DFT (LDA) predicts that a (100)-oriented film of ScZrIn (slab thickness of about 8 Å) has a theoretical VBM–CBM gap of 0.00 eV.
HISS predicts that a (001) slab of chromium dibromide (CrBr₂) (#136) (film thickness 3.7 Å) has a theoretical VBM–CBM gap of 3.72 eV.
DFT (r2SCAN) gives a (112̄0) slab of RuIrNi₂Al₄ (#166) (film thickness 10.4 Å) a theoretical VBM–CBM gap of 0.00 eV.
HSEsol predicts that a (0001) slab of Au₂CuZn₄ (#166) (film thickness 6.8 Å) has a theoretical VBM–CBM gap of 0.00 eV.
HSEsol predicts that LiCeCu₂P₂ (#164) has a theoretical VBM–CBM gap of 0.00 eV.
hybrid DFT (HSE06) predicts that Zr₁₂Al₅InN₆ (#189) has a theoretical VBM–CBM gap of 0.00 eV.
hybrid DFT (HSE06) predicts that a (112̄0)-oriented film of Ca₂SF₂ (~10 Å thick, indexed on the ordered crystal's axes, outermost Ca replaced by Pb) has a theoretical VBM–CBM gap of 3.14 eV.
hybrid DFT (HSE06) predicts that Fe₄Co₄Si₃Ge (#6) has a theoretical VBM–CBM gap of 0.00 eV.
hybrid DFT (HSE06) predicts that BeZn₃Se₄ (#160) has a theoretical VBM–CBM gap of 2.76 eV.
r2SCAN+rVV10 gives a (100) slab of BaIrNiAs₂ (#119) (film thickness 4.0 Å) a theoretical VBM–CBM gap of 0.00 eV.
hybrid DFT (HSE06) predicts that IrRh (Pmmn) has a theoretical VBM–CBM gap of 0.00 eV.
vdW-DF3-opt1 predicts that a (112̄0) slab of Pt₃Cu₄Al (#160) (film thickness 6.8 Å) has a theoretical VBM–CBM gap of 0.00 eV.
HSE06+D3 gives LaBiO₂IBr (#44) a theoretical VBM–CBM gap of 2.78 eV.
hybrid DFT (HSE06) gives Ta₂Ru₅Rh (#38) a theoretical VBM–CBM gap of 0.00 eV.
OFR2 gives AlInGa6Te6Se2 (Cm) a theoretical VBM–CBM gap of 0.52 eV.
DFT (r2SCAN) predicts that a nanosheet of ruthenium triiodide (RuI₃) (#162) (number of layers: 2) has a theoretical VBM–CBM gap of 0.00 eV.